First-principles data

Task: estimate the rev-vdW-DF2 result for GeBi2S2Te2 (R-3m).
Answer: density ρ 7.093 g/cm³, average nearest-neighbor distance 2.896 angstrom, lattice parameter a 4.103 angstrom, unit-cell parameter c 39.01 angstrom and mean Bi-site bond distance (CN = 3) 3.024 angstrom

Measurements on GaTe (P63/mmc) find a = 4.06, c = 16.96 Å (GaS type). Measurements on GaTe (monoclinic, C2/m) find a density of 5.44 g/cm³.
Task: estimate the r²SCAN+D3(BJ) result for hexagonal gallium telluride (P6_3/mmc).
Answer: density ρ 5.389 g/cm³, average nearest-neighbor distance 2.545 angstrom, lattice parameter a 4.068 angstrom, unit-cell parameter c 16.97 angstrom and mean Te-site bond distance (CN = 3) 2.664 angstrom

Q: What does DFT-PBEsol give for InGaAlAs3 (Fdd2)?
A: The density ρ is 4.921 g/cm³, the average nearest-neighbor distance is 2.485 angstrom, the lattice parameter a is 8.219 angstrom, the unit cell dimension b is 24.66 angstrom and the unit-cell parameter c is 11.62 angstrom.

Q: What does DFT-PBEsol give for InGaAl2P4 (R3m)?
A: The density ρ is 3.492 g/cm³, the average nearest-neighbor distance is 2.379 angstrom, the lattice parameter a is 3.932 angstrom, the unit-cell parameter c is 38.61 angstrom and the mean P-site bond distance (CN = 4) is 2.411 angstrom.

Task: estimate the DFT-PBEsol result for cubic spinel CuRh2O4 (biaxially strained by -0.5% in the (001) plane).
Answer: density ρ 7.189 g/cm³, average nearest-neighbor distance 2.014 angstrom, smallest first-neighbour distance of copper 2.005 angstrom, longest Cu bond length in the first coordination shell 2.005 angstrom and ε_⊥ (normal to the (001) plane) 0.874 %

In experiments on unstrained Ni (Fm-3m), the density is 8.9 g/cm³ (fibre).
Task: estimate the DFT-PBE result for fcc nickel (biaxially strained by -1.5% in the (001) plane).
Answer: density ρ 9.075 g/cm³, average nearest-neighbor distance 2.451 angstrom, smallest first-neighbour distance of nickel 2.451 angstrom, longest Ni bond length in the first coordination shell 2.490 angstrom and ε_⊥ (normal to the (001) plane) 1.658 %

Task: estimate the DFT-PBE result for Sc3GaN4 (Pmmm).
Answer: density ρ 4.848 g/cm³, average nearest-neighbor distance 2.214 angstrom, lattice parameter a 3.160 angstrom, unit cell dimension b 4.506 angstrom, unit-cell parameter c 6.269 angstrom and mean Ga-site bond distance (CN = 6) 2.217 angstrom

Task: estimate the DFT-PBEsol result for SnPb3C2Ge2 (Pmm2).
Answer: density ρ 7.957 g/cm³, average nearest-neighbor distance 2.399 angstrom, lattice parameter a 3.814 angstrom, unit cell dimension b 4.129 angstrom, unit-cell parameter c 12.05 angstrom and mean Pb-site bond distance (CN = 2) 2.368 angstrom

Task: estimate the DFT-PBEsol result for TiRu2NiSi4 (Pm).
Answer: density ρ 6.487 g/cm³, average nearest-neighbor distance 2.376 angstrom, lattice parameter a 5.654 angstrom, unit cell dimension b 3.006 angstrom, unit-cell parameter c 6.341 angstrom and cell angle beta (conventional cell) 90.19 °

When unstrained SrTiO3 (Pm-3m) is measured, the density is 5.123 g/cm³ (298 K).
Q: What does DFT-PBE give for cubic strontium titanate (Pm-3m) (biaxially strained by +2.4% in the (001) plane)?
A: The density ρ is 4.813 g/cm³, the average nearest-neighbor distance is 2.145 angstrom, the smallest first-neighbour distance of titanium is 1.943 angstrom, the longest Ti bond length in the first coordination shell is 2.018 angstrom and the ε_⊥ (normal to the (001) plane) is -1.381 %.

As measured, BaCl2 (Pnma) has a density of 3.86 g/cm³ (anhydrous).
Q: What does PBE+D3(BJ) give for barium chloride (BaCl2) (P-3m1)?
A: The density ρ is 3.295 g/cm³, the average nearest-neighbor distance is 3.069 angstrom, the lattice parameter a is 4.755 angstrom and the min. NN distance for Ba is 3.069 angstrom.

Q: What does DFT-PBE give for Ba2ZrTiS6 (Pmm2)?
A: The density ρ is 4.122 g/cm³, the average nearest-neighbor distance is 2.604 angstrom, the lattice parameter a is 4.959 angstrom, the unit cell dimension b is 9.796 angstrom, the unit-cell parameter c is 5.027 angstrom and the d_avg (S site to first-shell neighbours) is 2.461 angstrom.

When In2O3 (cubic, Ia-3) is measured, the density is 7.117 g/cm³.
Task: estimate the DFT-PBE result for indium oxide (In2O3) (C2/m).
Answer: density ρ 6.383 g/cm³

Task: estimate the DFT-PBE result for Pb2ZrHfO6 (Cm).
Answer: density ρ 8.735 g/cm³, average nearest-neighbor distance 2.124 angstrom, lattice parameter a 5.975 angstrom, unit cell dimension b 5.905 angstrom, unit-cell parameter c 8.407 angstrom and cell angle beta (conventional cell) 90.96 °

In experiments on Ta (bcc, Im-3m), the density is 16.654 g/cm³ (293 K).
Task: estimate the DFT (r2SCAN) result for ω-Ta (P6/mmm).
Answer: density ρ 16.29 g/cm³, average nearest-neighbor distance 2.713 angstrom, lattice parameter a 4.853 angstrom, unit-cell parameter c 2.713 angstrom and d_avg (Ta site to first-shell neighbours) 2.995 angstrom

In experiments on VO2 (P42/mnm), the density is 4.65 g/cm³ (tetragonal, theoretical density) and a = 4.556, c = 2.86 Å (rutile, high-temperature form).
Task: estimate the DFT-PBEsol result for rutile VO2 (P42/mnm).
Answer: density ρ 4.777 g/cm³, average nearest-neighbor distance 1.904 angstrom, lattice parameter a 4.536 angstrom, unit-cell parameter c 2.802 angstrom and mean V-site bond distance (CN = 6) 1.909 angstrom

Task: estimate the DFT (LDA) result for Mg5Zn3Se6Te2 (P1) (ordered, space group P1, 54% unlike pairs).
Answer: density ρ 4.260 g/cm³, average nearest-neighbor distance 2.491 angstrom, lattice parameter a 7.964 angstrom, unit cell dimension b 7.965 angstrom and unit-cell parameter c 8.308 angstrom

Q: What does DFT-PBEsol give for Sr3Al3Si2TaO14 (P321)?
A: The density ρ is 4.588 g/cm³, the average nearest-neighbor distance is 1.811 angstrom, the lattice parameter a is 8.199 angstrom, the unit-cell parameter c is 5.004 angstrom and the mean Al-site bond distance (CN = 4) is 1.776 angstrom.

Q: What does DFT-PBEsol give for CsLi2CuS2 (P-6m2)?
A: The density ρ is 3.448 g/cm³, the average nearest-neighbor distance is 2.852 angstrom, the lattice parameter a is 4.891 angstrom, the unit-cell parameter c is 6.380 angstrom and the mean Cs-site bond distance (CN = 3) is 2.824 angstrom.

Q: What does DFT-PBE give for ScAlSb2 (P3m1)?
A: The density ρ is 3.940 g/cm³, the average nearest-neighbor distance is 2.739 angstrom, the lattice parameter a is 4.489 angstrom, the unit-cell parameter c is 7.618 angstrom and the mean Sb-site bond distance (CN = 4) is 2.787 angstrom.

Q: What does PBE+D3(BJ) give for CaYNH2 (P-6m2)?
A: The density ρ is 2.303 g/cm³, the average nearest-neighbor distance is 2.254 angstrom, the lattice parameter a is 3.698 angstrom, the unit-cell parameter c is 8.829 angstrom and the mean Y-site bond distance (CN = 3) is 2.135 angstrom.

Task: estimate the DFT-PBEsol result for Mg4CuSe5 (I4/mmm).
Answer: density ρ 4.747 g/cm³, average nearest-neighbor distance 2.637 angstrom, lattice parameter a 3.803 angstrom, unit-cell parameter c 26.88 angstrom and mean Se-site bond distance (CN = 6) 2.689 angstrom

Task: estimate the DFT-PBEsol result for TiNiSi (P-62m).
Answer: density ρ 5.792 g/cm³, average nearest-neighbor distance 2.375 angstrom, lattice parameter a 6.104 angstrom, unit-cell parameter c 3.589 angstrom and mean Si-site bond distance (CN = 4) 2.344 angstrom

Task: estimate the DFT-PBEsol result for PtPdGe2 (P2_1).
Answer: density ρ 11.81 g/cm³, average nearest-neighbor distance 2.553 angstrom, lattice parameter a 5.044 angstrom, unit cell dimension b 4.881 angstrom, unit-cell parameter c 5.153 angstrom and cell angle beta (conventional cell) 97.99 °

Q: What does DFT (LDA) give for ZrHfPb2 (Pmma)?
A: The density ρ is 12.64 g/cm³, the average nearest-neighbor distance is 2.963 angstrom, the lattice parameter a is 8.401 angstrom, the unit cell dimension b is 4.178 angstrom, the unit-cell parameter c is 5.123 angstrom and the mean Hf-site bond distance (CN = 12) is 3.193 angstrom.

Task: estimate the rVV10 result for Ge2C3 (R-3m).
Answer: density ρ 5.189 g/cm³, average nearest-neighbor distance 1.790 angstrom, lattice parameter a 2.912 angstrom, unit-cell parameter c 47.41 angstrom and d_avg (Ge site to first-shell neighbours) 2.084 angstrom

Experiment gives ZnSnAs2 (I-42d) a density of 5.53 g/cm³ (298 K, pycnometry).
Q: What does DFT-PBE give for zinc tin arsenide (ZnSnAs2) (R3m)?
A: The density ρ is 5.291 g/cm³, the average nearest-neighbor distance is 2.539 angstrom, the lattice parameter a is 4.204 angstrom, the unit-cell parameter c is 20.54 angstrom and the min. NN distance for Sn is 2.607 angstrom.

Experimentally, MgCO3 (R-3c) has a density of 3 g/cm³ (magnesite) and a = 4.633, c = 15.016 Å (magnesite, synthetic).
Q: What does DFT-PBE give for magnesite (magnesium carbonate) (R-3c)?
A: The density ρ is 2.912 g/cm³, the average nearest-neighbor distance is 1.463 angstrom, the lattice parameter a is 4.685 angstrom, the unit-cell parameter c is 15.18 angstrom and the mean C-site bond distance (CN = 6) is 2.142 angstrom.

Measurements on YTaO4 (phase not stated) find a density of 7.5 g/cm³ (Nb-activated phosphor).
Q: What does DFT-PBE give for YTaO4 (P-4m2)?
A: The density ρ is 7.940 g/cm³, the average nearest-neighbor distance is 2.100 angstrom, the lattice parameter a is 3.584 angstrom, the unit-cell parameter c is 5.434 angstrom and the mean Y-site bond distance (CN = 4) is 2.179 angstrom.

When unstrained Co2P (C23, Pnma) is measured, the density is 7.5 g/cm³.
Q: What does DFT-PBEsol give for Co2P (Fm-3m) (+1.5% biaxial strain in the (001) plane)?
A: The density ρ is 7.315 g/cm³, the average nearest-neighbor distance is 2.222 angstrom, the smallest first-neighbour distance of phosphorus is 2.222 angstrom, the longest P bond length in the first coordination shell is 2.222 angstrom and the ε_⊥ (normal to the (001) plane) is -0.834 %.

Q: What does DFT (r2SCAN) give for Ga3NAs2 (Imm2)?
A: The density ρ is 5.627 g/cm³, the average nearest-neighbor distance is 2.137 angstrom, the lattice parameter a is 3.740 angstrom, the unit cell dimension b is 11.27 angstrom, the unit-cell parameter c is 5.224 angstrom and the d_avg (Ga site to first-shell neighbours) is 2.043 angstrom.

Task: estimate the DFT (r2SCAN) result for T2-Ta5B2Si.
Answer: density ρ 14.17 g/cm³, average nearest-neighbor distance 2.363 angstrom, lattice parameter a 6.219 angstrom, unit-cell parameter c 11.56 angstrom and d_avg (Ta site to first-shell neighbours) 2.597 angstrom